1. Hf on In's site near the interface of amorphous HfO2 on amorphous In2O3, 3.0 Å into the amorphous In2O3 from interface 1, at a site bonded to 6 O: DFT-HSE06 (remark: one site in one model; a metastable level; the glass itself may hold the carrier; includes rebonding) vertical level above valence band of amorphous In2O3 (charge +2 to +1) 1.80 eV, relaxation energy after the vertical transition (charge +2 to +1) 1.29 eV, mass-weighted displacement ΔQ between the charge states (+2/+1) 9.3 amu^½ Å